W2Mn3Si (P63/mmc)
functional: r2SCAN meta-GGA
density: 12.23 g cm⁻³
atomization energy per atom: 5.19 eV/atom
DOS at the Fermi level: 0.45 per eV per atom

Ba1 O1 Se1 Zn1 (P6_3mc, hexagonal)
functional: r²SCAN+rVV10
incompressibility: 59 GPa

iridium monosilicide (Pm-3m, cubic)
functional: r2SCAN meta-GGA
max. atomic moment: 0.56 μB
μ0M: 0.28 T
absolute value of the spin polarization at EF: 15 %
energy advantage of parallel spin alignment over the best alternative arrangement: 32 meV per magnetic atom

Ge2 Se3 (P2_1/c, monoclinic)
functional: r²SCAN+rVV10
incompressibility: 23 GPa

Ca1 F6 Sr2 (I4/mmm, tetragonal)
functional: AFQMC on cohesion (against r²SCAN)
auxiliary-field quantum Monte Carlo correction to the cohesive energy: -0.09 eV/atom

Rb2SiI6 (Fm-3m)
functional: AFQMC on cohesion (against r²SCAN+rVV10)
auxiliary-field quantum Monte Carlo correction to the cohesive energy: 0.01 eV/atom

BaSrMo2O6 (Fm-3m), (311) surface
functional: r2SCAN meta-GGA
γ_surf: 1.46 J m⁻²

Be1 P4 Si2 Zn1 (I-4, tetragonal), (2 1 1) slab
functional: r²SCAN+rVV10
γ_surf: 1.31 J m⁻²

Al4 Ca1 (I4/mmm, tetragonal)
functional: r2SCAN meta-GGA
density: 2.35 g cm⁻³
energy above the lowest-energy combination of other phases: 1 meV atom⁻¹
atomization energy per atom: 3.52 eV/atom
DOS at the Fermi level: 0.28 per eV per atom
lab value: Al4 Ca1 (phase not stated): density 2.33 g/cm³ (X-ray density)

Magnéli phase V5O9 (P-1, triclinic)
functional: r²SCAN+rVV10
max. atomic moment: 1.28 μB
μ0M: 0.59 T
energy advantage of parallel spin alignment over the best alternative arrangement: 18 meV per magnetic atom

Sb1 Sc1 Te3 (Pnma, orthorhombic), (1 0 3) slab
functional: r²SCAN+rVV10
γ_surf: 0.29 J m⁻²

CaPtO3 (Cmcm), (011) surface
functional: r2SCAN meta-GGA
γ_surf: 1.58 J m⁻²

Np1 S3 Y2 (I4/mmm, tetragonal)
functional: r2SCAN meta-GGA
incompressibility: 95 GPa

Ni2 O9 V4 (Cc, monoclinic)
functional: r²SCAN+U+rVV10
mean atomic volume: 9.8 Å³ per atom

antimony monoiodide (C2/m, monoclinic)
functional: optB86b-vdW
formation energy: -0.19 eV/atom

BaSi4O9 (P321)
functional: r2SCAN meta-GGA
incompressibility: 121 GPa